Calculated properties

* oxygen vacancy near the a-ZrO₂/a-Al₂O₃ interface, 5.6 Å into the amorphous ZrO2 from interface 2, at a site bonded to 3 Zr: HSE06 (remark: one site in one model; a nearby site is lower; a lower state of another sort isn't counted; the defect moves or rebonds away from this site; includes a wider rearrangement of the stack; not converged with the cell's size; a lower structure may be missing; this method missed its lab check) transition level above valence band of amorphous ZrO2 (+2/+1) 3.11 eV, transition level below conduction band of amorphous ZrO2 (+2/+1) 1.96 eV, transition level above valence band of amorphous Al2O3 (+2/+1) 2.74 eV, transition level below conduction band of amorphous Al2O3 (+2/+1) 2.70 eV